Simulation summary

CrO3 (C2/c); HSE06; calculated Eg^dir 3.79 eV; calculated band gap with SOC 3.77 eV [observed: CrO3 (Ama2): band gap = 2.0 eV, optical gap = 2.0 eV]
Au1 K1 S1 (Cmcm); r2SCAN+rVV10; calculated Eg^dir 2.62 eV; calculated band gap with SOC 2.22 eV
manganese cordierite Mn2Al4Si5O18; HSE06; calculated Eg^dir 5.32 eV
Ba4 Cl10 Pb1 (R-3m); HSE06; calculated Eg^dir 5.56 eV; calculated band gap with SOC 4.52 eV; calculated minimum direct band gap with spin-orbit coupling 4.81 eV
C12H19N3O2 (P-1); HSE06; calculated Eg^dir 5.36 eV; calculated band gap with SOC 5.29 eV
Br3 Hg1 Tl1 (P2_1/m); HSE06; calculated Eg^dir 3.08 eV; calculated band gap with SOC 2.81 eV; calculated minimum direct band gap with spin-orbit coupling 3.00 eV
Rb3AuSe2 (R-3c); HSE06; calculated Eg^dir 2.98 eV; calculated band gap with SOC 2.84 eV; calculated minimum direct band gap with spin-orbit coupling 2.84 eV
Cr2 O7 Tl2 (P-1); HSE06; calculated Eg^dir 3.15 eV; calculated band gap with SOC 3.06 eV; calculated minimum direct band gap with spin-orbit coupling 3.12 eV
Cr1 O6 Ra2 U1 (Fm-3m); HSE06; calculated Eg^dir 3.93 eV
C32H34N2O2S2 (P-1); HSE06; calculated Eg^dir 1.51 eV; calculated band gap with SOC 1.11 eV
As1 Ba1 In1 (P3m1); HSE06; calculated Eg^dir 0.93 eV; calculated band gap with SOC 0.73 eV
Cl2 Ge3 S2 (C2/m); HSE06; calculated Eg^dir 2.09 eV; calculated band gap with SOC 1.43 eV
Cd1 Mg1 S1 Se1 (R3m); HSE06; calculated Eg^dir 2.34 eV; calculated band gap with SOC 2.20 eV; calculated minimum direct band gap with spin-orbit coupling 2.20 eV
C20H23N3O7 (P1); HSE06; calculated Eg^dir 2.92 eV; calculated band gap with SOC 2.90 eV
Ge2 S5 Sr1 (Fd-3m); HSE06; calculated Eg^dir 3.28 eV; calculated band gap with SOC 3.28 eV
Cr2PaNpO8 (C2); r2SCAN+U; calculated Eg^dir 0.50 eV; calculated band gap with SOC 0.40 eV
C4 N4 S3 (Pbcn); HSE06; calculated Eg^dir 3.64 eV; calculated band gap with SOC 3.59 eV
Ce1 O6 Ta1 V2 (R3); HSE06; calculated Eg^dir 2.84 eV
Sr2ZnSi2O7 (P-421m); HSE06; calculated Eg^dir 6.23 eV; calculated band gap with SOC 5.81 eV
Nb4 Se8 Sr1 (C2/m); HSE06; calculated Eg^dir 0.17 eV
TlAg2RhF6 (R-3); HSE06; calculated Eg^dir 3.87 eV; calculated band gap with SOC 3.42 eV; calculated minimum direct band gap with spin-orbit coupling 3.78 eV
Rb2LiLa(BO3)2 (P21/c); HSE06; calculated Eg^dir 5.82 eV; calculated band gap with SOC 5.82 eV
C15H15BF4N2 (P2_1); r2SCAN+rVV10; calculated Eg^dir 3.19 eV
C36H30Br2MnO2P2 (P1); r2SCAN+rVV10; calculated Eg^dir 3.00 eV
C5H12Br3Cu2N (P-1); HSE06; calculated Eg^dir 3.73 eV; calculated band gap with SOC 3.71 eV
K2 Se3 V1 (P-1); HSE06; calculated Eg^dir 2.19 eV
Ir1 O12 Sm6 (R-3); HSE06 (remark: 4f levels left out); calculated Eg^dir 2.15 eV
VHSeS (R3m); HSE06; calculated Eg^dir 2.41 eV; calculated band gap with SOC 1.38 eV
Rb2CoPd2S4 (Fmmm); HSE06; calculated Eg^dir 2.06 eV
C12H10O2PbS2 (P2_1/c); HSE06; calculated Eg^dir 2.13 eV; calculated band gap with SOC 1.59 eV; calculated minimum direct band gap with spin-orbit coupling 1.85 eV
Cs2 La1 Se4 Y1 (P-3m1); HSE06; calculated Eg^dir 3.21 eV; calculated band gap with SOC 2.63 eV; calculated minimum direct band gap with spin-orbit coupling 3.12 eV
Ba1 Ge1 Mg1 (P2_13); r2SCAN; calculated Eg^dir 1.19 eV